* rhombohedral In4Se3S (No. 160): r2SCAN+D3(BJ) formation energy -0.69 eV per atom
* trigonal TiMoCN (No. 164): revTPSS (remark: doubtful: it includes the strain energy of another functional's geometry) formation energy -0.77 eV per atom
* NbRhAl2 (P4/mmm): HSE06 hybrid DFT (remark: doubtful: it includes the strain energy of another functional's geometry) formation energy -0.88 eV per atom
* hexagonal W3Mo2C5 (No. 187): SevenNet-0 (machine-learned potential) formation energy -0.09 eV per atom
* rhombohedral Sn7Si (No. 160): r2SCAN meta-GGA formation energy 0.07 eV per atom
* CsRbH2 (R3m): HSE06 hybrid DFT formation energy -0.16 eV per atom
* MgLaMn2Al (I-4m2): PET-OMat-S (machine-learned potential) (remark: doubtful: it relaxed to a cell whose proportions differ from the given one's by over 8%) formation energy 0.09 eV per atom
* monoclinic CaSnO3 (No. 12): vdW-DF-cx (remark: doubtful: it includes the strain energy of another functional's geometry) formation energy -2.37 eV per atom